Computed values

compound & symmetry & functional & interband contribution to ε_2 at 3 eV & interband contribution to ε_2 at 5 eV \\
\hline
Dy₂Pt₇In₁₆ & Cmmm & r2SCAN & 13 & 5.9 \\